Simulation summary

Na2SrPbCl6 (R3, no. 146), neutral vacant Na site (site 1 of 2), 40-atom host supercell, chemical potentials taken from the elemental phases; DFT-PBEsol; E_form: 4.46 eV
rhombohedral Al4C3, As substitutional on C (5-fold site), on 1 of 27 sublattice sites; DFT (r2SCAN); substitution energy E_sub: 3.17 eV
VPd9Sn2 (P4/mmm, no. 123), Si substitutional on Sn, on 1 of 4 sublattice sites; DFT (r2SCAN) (remark: doubtful); total magnetic moment per cell: 2.571 μB
TaMoN2 (P-6m2, no. 187), (11-20) surface plane, film 4.3 angstroms in thickness; DFT-PBEsol; γ_surf: 2.88 J m⁻²
ordered Hg0.4Zn0.6Se0.8Te0.2 (Imm2, no. 44), (010) surface plane, film 6.3 angstroms in thickness; DFT-PBEsol; VBM depth below vacuum: 4.84 eV
Sc4Bi2O (I4/mmm, no. 139), (100) surface plane, film 6.4 angstroms in thickness; DFT-PBEsol; DOS near EF (about ±0.2 eV): 1.280 states/eV per atom
Cs2InCl5 (P4/mmm, no. 123); hybrid DFT (HSE06); theoretical largest eigenvalue gap in the neighborhood of the Fermi level: 4.291 eV; theoretical HOMO-LUMO gap: 4.291 eV
BaLaTi2O5 (P4/mmm, no. 123), Ca substitutional on Ba, on 1 of 4 sublattice sites; hybrid DFT (HSE06); substitution energy E_sub: 0.38 eV